With DFT (PBEsol), we obtain for GeSi2C2Sn (P3m1) (+2.25% biaxial strain in the (0001) plane) a total energy per atom referenced to zero strain of 12.53 meV per atom and a mean biaxial stress (tension positive) of 5.632 GPa.
With GFN1-xTB (tight binding), we obtain for Ge<sub>5</sub>Si (P-3m1, No. 164) ((0001) plane strained biaxially by -3%, remaining dimensions unchanged) a total energy per atom referenced to zero strain of 24.65 meV per atom and a mean biaxial stress (tension positive) of -5.915 GPa.
With PBEsol+D3(BJ), we obtain for LiH (Fm-3m, No. 225) (under uniaxial strain of +1.6% in the [111] direction) a total energy per atom referenced to zero strain of 0.617 meV per atom and a tension-positive uniaxial stress of 1.763 GPa.
Calculations on GeSi<sub>7</sub> (P-4m2, No. 115) ((001) plane strained biaxially by -3%, remaining dimensions unchanged) with PET-MAD-S 1.6 (machine-learned potential) yield a total energy per atom referenced to zero strain of 24.38 meV per atom and a mean biaxial stress (tension positive) of -6.819 GPa.
With GFN1-xTB (tight binding), we obtain for a nanosheet of W<sub>2</sub>S<sub>3</sub>Se (+3% equibiaxial in-plane strain) a total energy per atom referenced to zero strain of 21.52 meV per atom and an average in-plane stress (tensile positive) of 3.613 N/m.
With DFT (PBEsol), we obtain for monoclinic HfO<sub>2</sub> (under biaxial strain of +0.5% in the (010) plane) a total energy per atom referenced to zero strain of 0.385 meV per atom and a mean biaxial stress (tension positive) of 1.377 GPa.
Calculations on GaIn5N6 (P3m1) (-1.5% biaxial strain in the (11-20) plane) with DFT (PBE) yield a total energy per atom referenced to zero strain of 4.950 meV per atom and a mean biaxial stress (tension positive) of -3.324 GPa.
With SevenNet-0+D3(BJ) (machine-learned potential), we obtain for MgSn<sub>5</sub>O<sub>6</sub> (P4mm, No. 99) ((001) plane strained biaxially by +1.6%, remaining dimensions unchanged) a total energy per atom referenced to zero strain of 4.076 meV per atom and a mean biaxial stress (tension positive) of 2.246 GPa.
Calculations on K2NiF4-type Ba<sub>2</sub>ZrS<sub>4</sub> (under biaxial strain of -0.5% in the (001) plane) with PET-OMAD-S (machine-learned potential) yield a total energy per atom referenced to zero strain of 0.569 meV per atom and a mean biaxial stress (tension positive) of -0.680 GPa.
Calculations on CdZnS<sub>2</sub> (P-4m2, No. 115) (under uniaxial strain of -3% in the [100] direction) with Stillinger-Weber (force field) yield a total energy per atom referenced to zero strain of 6.620 meV per atom and a tension-positive uniaxial stress of -2.986 GPa.
With DFT (PBEsol), we obtain for Mg<sub>2</sub>ZnO<sub>3</sub> (P-3m1, No. 164) (under biaxial strain of +1.5% in the (0001) plane) a total energy per atom referenced to zero strain of 4.506 meV per atom and a mean biaxial stress (tension positive) of 5.266 GPa.
Calculations on MgCu<sub>2</sub>O<sub>3</sub> (Pmmn, No. 59) (under biaxial strain of +1.5% in the (001) plane) with CHGNet 0.3.0 (machine-learned potential) yield a total energy per atom referenced to zero strain of 2.768 meV per atom and a mean biaxial stress (tension positive) of 2.820 GPa.
Calculations on Ta<sub>3</sub>Mo (P4/mmm, No. 123) (under biaxial strain of -1.5% in the (001) plane) with PET-OMAD-S (machine-learned potential) yield a total energy per atom referenced to zero strain of 4.645 meV per atom and a mean biaxial stress (tension positive) of -3.066 GPa.
Calculations on Ag<sub>3</sub>Cu<sub>3</sub>Sn<sub>2</sub> (Pm, No. 6) (under biaxial strain of +2% in the (100) plane) with MACE-MPA-0 (machine-learned potential) yield a total energy per atom referenced to zero strain of 3.605 meV per atom and a mean biaxial stress (tension positive) of 1.676 GPa.
Calculations on Hf₃VAlSi₃ (Pm) (+1.2% uniaxial strain along [010]) with PET-OMat-S (machine-learned potential) yield a total energy per atom referenced to zero strain of 1.333 meV per atom and a tension-positive uniaxial stress of 2.095 GPa.
Calculations on rocksalt AgCl ((001) plane strained biaxially by +2%, remaining dimensions unchanged) with PET-OMat-S (machine-learned potential) yield a total energy per atom referenced to zero strain of 4.411 meV per atom and a mean biaxial stress (tension positive) of 1.519 GPa.
With PET-OMat-S (machine-learned potential), we obtain for AgZn<sub>2</sub>GaO<sub>4</sub> (P2/m, No. 10) (under uniaxial strain of +2.4% in the [001] direction) a total energy per atom referenced to zero strain of 2.361 meV per atom and a tension-positive uniaxial stress of 2.793 GPa.
With PET-OMat-S+D3(BJ) (machine-learned potential), we obtain for Ga<sub>5</sub>AlSb<sub>6</sub> (Cm, No. 8) (+5.4% [010]/[100] shear strain) a total energy per atom referenced to zero strain of 6.160 meV per atom and a shear stress of 1.248 GPa.
Calculations on rocksalt PbSe (Fm-3m, No. 225) (under biaxial strain of +1% in the (001) plane) with PET-MAD-S 1.6 (machine-learned potential) yield a total energy per atom referenced to zero strain of 2.258 meV per atom and a mean biaxial stress (tension positive) of 1.168 GPa.
Calculations on SrSnO<sub>3</sub> (Imma, No. 74) (under biaxial strain of -4.5% in the (001) plane) with rigid-ion Morse (force field) yield a total energy per atom referenced to zero strain of 53.80 meV per atom and a mean biaxial stress (tension positive) of -15.30 GPa.
Calculations on Cs<sub>2</sub>KInI<sub>6</sub> (Fm-3m, No. 225) (under biaxial strain of +2.4% in the (001) plane) with r2SCAN meta-GGA yield a total energy per atom referenced to zero strain of 4.621 meV per atom and a mean biaxial stress (tension positive) of 0.618 GPa.
With DFT (PBEsol), we obtain for Sn<sub>2</sub>Si<sub>3</sub> (Cm, No. 8) (under biaxial strain of +1% in the (001) plane) a total energy per atom referenced to zero strain of 1.854 meV per atom and a mean biaxial stress (tension positive) of 1.160 GPa.
With MACE-MPA-0 (machine-learned potential), we obtain for Pb3Si5 (Pmm2) (+1% uniaxial strain along [100]) a total energy per atom referenced to zero strain of 0.340 meV per atom and a tension-positive uniaxial stress of 0.401 GPa.
With DFT (PBE), we obtain for In<sub>3</sub>GaS<sub>6</sub> (R3, No. 146) (under uniaxial strain of -0.75% in the [11-20] direction) a total energy per atom referenced to zero strain of 0.297 meV per atom and a tension-positive uniaxial stress of -0.543 GPa.
With PBEsol+D3(BJ), we obtain for Sn<sub>3</sub>Si (P-4m2, No. 115) (under uniaxial strain of -0.8% in the [110] direction) a total energy per atom referenced to zero strain of 0.279 meV per atom and a tension-positive uniaxial stress of -0.396 GPa.
Calculations on HfSnPtSe6 (P3m1) (+1% uniaxial strain along [1-100]) with DFT-LDA yield a total energy per atom referenced to zero strain of 0.730 meV per atom and a tension-positive uniaxial stress of 1.051 GPa.
With PET-OMat-S (machine-learned potential), we obtain for Li<sub>2</sub>Sr<sub>6</sub>SbAsO<sub>12</sub> (R-3, No. 148) ((11-20) plane strained biaxially by +1.6%, remaining dimensions unchanged) a total energy per atom referenced to zero strain of 4.603 meV per atom and a mean biaxial stress (tension positive) of 3.131 GPa.
Calculations on HfSnSe4 (C2/m) (+3.6% biaxial strain in the (100) plane) with PBE+D3(BJ) yield a total energy per atom referenced to zero strain of 22.79 meV per atom and a mean biaxial stress (tension positive) of 3.859 GPa.
With PET-OMAD-S (machine-learned potential), we obtain for Ni<sub>2</sub>InBi (Pmn2<sub>1</sub>, No. 31) (under biaxial strain of +4.5% in the (010) plane) a total energy per atom referenced to zero strain of 18.63 meV per atom and a mean biaxial stress (tension positive) of 3.905 GPa.
With PET-OMAD-S (machine-learned potential), we obtain for a nanosheet of TaWS<sub>4</sub> (+0.75% in-plane uniaxial strain perpendicular to the shortest lattice vector) a total energy per atom referenced to zero strain of 0.534 meV per atom and a uniaxial membrane stress (negative in compression) of 0.762 N/m.
Calculations on Mo3FeN4 (P2/m) (-1.5% uniaxial strain along [010]) with MACE-MPA-0 (machine-learned potential) yield a total energy per atom referenced to zero strain of 3.151 meV per atom and a tension-positive uniaxial stress of -7.209 GPa.
With PET-OMAD-S (machine-learned potential), we obtain for Cu3AsSe4 (I-42m) (+1.5% biaxial strain in the (100) plane, other dimensions held) a total energy per atom referenced to zero strain of 4.149 meV per atom and a mean biaxial stress (tension positive) of 2.051 GPa.